DFT results

Ag3HgVO4 [P1, #1], carriers: electrons by HSE06 => electron mass in HSE06, in the lightest direction 0.24 mₑ, electron mass in HSE06, in the heaviest direction 2.66 mₑ, assured density-of-states mass of the electrons in HSE06 0.94 mₑ, complexity factor of the electrons in HSE06 2.1, assured complexity factor of the electrons in HSE06 2.1, least vertical distance from the electrons' band to the next, near its edge, in HSE06 1.2 eV
Ga7AsN8 [Cm, #8], carriers: electrons by HSE06 => electron mass in HSE06, in the lightest direction 0.24 mₑ, electron mass in HSE06, in the heaviest direction 15.71 mₑ, assured density-of-states mass of the electrons in HSE06 1.10 mₑ, complexity factor of the electrons in HSE06 2.7, assured complexity factor of the electrons in HSE06 2.7, least vertical distance from the electrons' band to the next, near its edge, in HSE06 0.14 eV
Ga2Al7As9 [P6_3cm, #185], carriers: electrons by HSE06 => electron mass in HSE06, in the lightest direction 0.29 mₑ, electron mass in HSE06, in the heaviest direction 0.52 mₑ, assured density-of-states mass of the electrons in HSE06 0.20 mₑ, complexity factor of the electrons in HSE06 6.3, assured complexity factor of the electrons in HSE06 1.2, least vertical distance from the electrons' band to the next, near its edge, in HSE06 0.00 eV
ZrTeSe2 [P2_1/m, #11], carriers: both by HSE06 => electron mass in HSE06, in the lightest direction 0.08 mₑ, electron mass in HSE06, in the heaviest direction 2.64 mₑ, density-of-states mass of the electrons in HSE06 0.89 mₑ, assured density-of-states mass of the electrons in HSE06 0.89 mₑ, complexity factor of the electrons in HSE06 7.8, assured complexity factor of the electrons in HSE06 7.8
ScInSe2 [R-3m, #166], carriers: both by HSE06 => electron mass in HSE06, in the lightest direction 0.74 mₑ, electron mass in HSE06, in the heaviest direction 0.98 mₑ, assured density-of-states mass of the electrons in HSE06 1.92 mₑ, complexity factor of the electrons in HSE06 3.2, assured complexity factor of the electrons in HSE06 3.2, least vertical distance from the electrons' band to the next, near its edge, in HSE06 0.18 eV
CdZnSe2 [I-42d], carriers: both by HSE06 => electron mass in HSE06, in the lightest direction 0.13 mₑ, electron mass in HSE06, in the heaviest direction 0.13 mₑ, density-of-states mass of the electrons in HSE06 0.12 mₑ, assured density-of-states mass of the electrons in HSE06 0.12 mₑ, complexity factor of the electrons in HSE06 0.9, assured complexity factor of the electrons in HSE06 0.9
α-PbF2 [Pnma, #62], carriers: both by HSE06 => electron mass in HSE06, in the lightest direction 1.01 mₑ, electron mass in HSE06, in the heaviest direction 1.04 mₑ, density-of-states mass of the electrons in HSE06 0.99 mₑ, assured density-of-states mass of the electrons in HSE06 0.98 mₑ, complexity factor of the electrons in HSE06 0.9, assured complexity factor of the electrons in HSE06 0.9
Si6As8Se3 [P31m, #157], carriers: electrons by HSE06 => electron mass in HSE06, in the lightest direction 0.27 mₑ, electron mass in HSE06, in the heaviest direction 0.96 mₑ, assured density-of-states mass of the electrons in HSE06 1.80 mₑ, complexity factor of the electrons in HSE06 11.6, assured complexity factor of the electrons in HSE06 11.6, least vertical distance from the electrons' band to the next, near its edge, in HSE06 0.02 eV